crystal; space group; system; theory; remark; result; lab value
iron niobium sulfide FeNb2S6; Cm, monoclinic; uniaxial [010] strain of +1.6%, laterally clamped; DSH; -; calculated minimum direct energy gap 1.933 eV; -
sodium hexafluorotantalate; R-3m, rhombohedral; -; PET-MAD-S 1.6 (machine-learned potential); without LO-TO splitting; top zone-centre optical mode 704 cm⁻¹; -
Co-Pt-Ni compound Co3PtNi2; P3m1, trigonal; -; EAM (force field); -; lowest zone-centre optic mode frequency (negative when imaginary) 50.28 cm⁻¹; -
Mg-Al compound Mg2Al; P21/m, monoclinic; -; OFR2; -; calculated band-gap energy 0.00 eV; -
ordered ZnS0.5Te0.5; R3m, rhombohedral; -; SevenNet-l3i5 (machine-learned potential); -; formation energy -0.57 eV/atom; -
As2Ba3BiNa3; P-62m, hexagonal; -; LDA; -; electron effective mass m* 0.09 m0; -
lanthanum gold germanide La4Au3Ge; Pmm2, orthorhombic; -; r2SCAN+SOC; -; formation energy -0.92 eV/atom; -
hafnium disulfide; -; atomically thin sheet; r2SCAN; -; E_vac − E_CBM 5.03 eV; -
ordered Zn0.5Hg0.5S0.5Se0.5; P3m1, trigonal; biaxial ε_∥ = -1.5%, (10-10) plane; evGW0@r2SCAN; -; calculated minimum direct energy gap 1.216 eV; -
vanadium nickel telluride VNi2Te6; C2/m, monoclinic; at 3 GPa; r2SCAN+D3(BJ); -; mean atomic volume 23.4 Å3/atom; -
ruthenium silicide RuSi2; P4/mmm, tetragonal; -; MACE-MPA-0 (machine-learned potential); -; formation energy -0.42 eV/atom; RuSi2 (phase not stated): formation enthalpy -16 kcal/mol (298 K)
U-Pt compound UPt; Cmcm, orthorhombic; biaxial ε_∥ = +2.4%, (001) plane; PBEsol; doubtful: a label or description may not fit the structure that was computed; maximum distance from U to its first-shell neighbors 3.048 Å; -
lanthanum nickel nitride LaNi2N4; I41/a, tetragonal; -; PBEsol; -; lowest zone-centre optic mode frequency (negative when imaginary) -89.04 cm⁻¹; -
BiCa2MgSb; Cmc21, orthorhombic; -; GAM; -; lowest zone-centre optic mode frequency (negative when imaginary) 13.40 cm⁻¹; -
magnesium chromium nitride Mg3CrN4; C2/m, monoclinic; -; HSE06; -; "crystal density 3.265 g/cm³; average nearest-neighbor distance 1.850 Å; a-axis lattice constant 9.213 Å; unit cell dimension b 6.960 Å; unit cell dimension c 5.745 Å; angle β between the conventional lattice vectors a and c 92.02 deg"; -
ordered Cd0.5Hg0.5Se0.5Te0.5; Pmm2, orthorhombic; +3% (010) biaxial strain, out-of-plane dimension fixed; vdW-DF2; -; calculated band-gap energy 0.00 eV; -
Nb4Ni3PtSi8; I-42m; -; r2SCAN; -; "a-axis lattice constant 5.063 Å; unit cell dimension c 17.61 Å; crystal density 7.120 g/cm³; average nearest-neighbor distance 2.456 Å"; -
Sc-Au-Ni-Ga compound ScAuNiGa; P63mc, hexagonal; -; r2SCAN; -; mean atomic volume 16.3 Å3/atom; -
W-Ru-Pt compound WRu2Pt; Amm2, orthorhombic; biaxial ε_∥ = -1%, (001) plane; PET-OMat-S (machine-learned potential); -; "energy relative to the unstrained structure 4.278 meV atom⁻¹; avg. in-plane stress (+ = tension) -4.728 GPa"; -
ordered Hf0.5Zr0.5SeTe; P-3m1, trigonal; -; r2SCAN+D3(BJ); -; density of states within about 0.2 eV of the Fermi energy 0.210 states/eV per atom; -
Hf-Ti-Zn compound HfTi2Zn3; P4/mmm, tetragonal; -; HSEsol; -; calculated band-gap energy 0.00 eV; -
CuPt-ordered In0.5Ga0.5As; -; -; HSE06; -; "calculated minimum direct energy gap 0.480 eV; median of the energy distribution of optical transitions 4.220 eV"; In0.5Ga0.5As (alloy, F-43m): band gap 0.81 eV
AgPtAu6; I4/mmm; on the lattice of MgPtAu6; r2SCAN; -; "c33 180.9 GPa; c44 29.43 GPa; isotropic Poisson ratio (VRH) 0.433; longitudinal sound velocity v_l (polycrystalline) 3.303 km/s; v_t (polycrystal) 1.134 km/s; θ_D from the mean sound velocity 149.0 K"; -
Mg-Sc-Ir compound MgScIr4; F-43m, cubic; [111] axis strained uniaxially by +0.5%; r2SCAN+SOC; -; density of states within about 0.2 eV of the Fermi energy 0.877 states/eV per atom; -